When Ca₂La₂GaBr₅ (No. 12) is calculated with rev-vdW-DF2, the calculated E_gap is 0.00 eV.